Task: estimate the PBEsol result for a substitutional Nb impurity at the Cr site in TiCrP in P-62m (1 in every 9 substituted).
Answer: N(E) within ~0.4 eV of E_F 0.648 states/eV per atom